Calculated properties

Calculations on KLiMg$_{2}$As$_{2}$ (P4mm) with DFT-LDA yield an E$_{form}$ of -0.65 eV/atom.
With DFT-LDA, we obtain for In$_{2}$PSb (Pmn2$_{1}$) (remark: doubtful: it includes the strain energy of another functional's geometry) an E$_{form}$ of -0.10 eV/atom.
With PET-OMAD-S+D3(BJ) (machine-learned potential), we obtain for aluminum thiophosphate (P222) (remark: doubtful: it relaxed to a cell whose proportions differ from the given one's by over 8%) an E$_{form}$ of -0.63 eV/atom.
Calculations on Sr$_{2}$CuPdCl$_{8}$ (Fmmm) with revTPSS (remark: not the ground state; doubtful: it includes the strain energy of another functional's geometry) yield an E$_{form}$ of -1.47 eV/atom.
Calculations on LuAg2 (I4/mmm) with MS2 (remark: doubtful: it includes the strain energy of another functional's geometry) yield an E$_{form}$ of -0.32 eV/atom.
Calculations on MgPt2Ga (I4/mmm) with AM05+SOC (remark: doubtful: it includes the strain energy of another functional's geometry) yield an E$_{form}$ of -0.70 eV/atom.
With GGA-PBEsol, we obtain for Ga$_{2}$AlN$_{2}$P (P3m1) an E$_{form}$ of -0.49 eV/atom.
With AM05, we obtain for HfMoCu (P4/nmm) an E$_{form}$ of -0.15 eV/atom.
With OFR2, we obtain for CaFeO$_{2}$ (P4/mmm) an E$_{form}$ of -2.10 eV/atom.
Calculations on Y$_{4}$N$_{2}$Br$_{5}$Cl (Cm) with r²SCAN yield an E$_{form}$ of -2.26 eV/atom.
With PET-OMat-S (machine-learned potential), we obtain for In$_{4}$GaAs$_{2}$Bi$_{3}$ (R3m) an E$_{form}$ of -0.04 eV/atom.
With HSE, we obtain for orthorhombic iridium monosilicide (remark: doubtful: it includes the strain energy of another functional's geometry) an E$_{form}$ of -0.85 eV/atom. Experiment gives it a formation enthalpy of -128 kJ/mol (298 K).
Calculations on Ti2CuB2 (titanium copper boride) (P4/mbm) with SevenNet-0 (machine-learned potential) yield an E$_{form}$ of -0.62 eV/atom.
Calculations on NiIn2 (P4/mmm) with PET-OMat-S (machine-learned potential) yield an E$_{form}$ of -0.08 eV/atom.
Calculations on Ga$_{4}$PAs$_{2}$Sb (I$\bar{4}$) with r²SCAN yield an E$_{form}$ of -0.39 eV/atom.
Calculations on Zr4C2TeSe (P-6m2) with AM05 yield an E$_{form}$ of -1.14 eV/atom.
With SevenNet-l3i5 (machine-learned potential), we obtain for ScCuSnS3 (P21/m) an E$_{form}$ of -0.98 eV/atom.
Calculations on Ca2LaAlN (P4/mmm) with GGA-PBEsol yield an E$_{form}$ of -0.66 eV/atom.
With r²SCAN, we obtain for HfMo2TiN2 (Pm) an E$_{form}$ of -0.94 eV/atom.
With MS2, we obtain for Ti$_{6}$Ga$_{2}$BC (Fm$\bar{3}$m) (remark: doubtful: it includes the strain energy of another functional's geometry) an E$_{form}$ of -0.55 eV/atom.
With GGA-PBEsol, we obtain for Ru$_{2}$PtNi (P4mm) an E$_{form}$ of 0.02 eV/atom.
With GGA-PBEsol, we obtain for Zr$_{8}$Ni$_{3}$Ge (P422) an E$_{form}$ of -0.42 eV/atom.
Calculations on CsRhSe2 (R3m) with r²SCAN yield an E$_{form}$ of -0.82 eV/atom.
With r2SCAN+SOC, we obtain for Mg$_{2}$LaAs$_{2}$ (P$\bar{3}$m1) an E$_{form}$ of -1.13 eV/atom.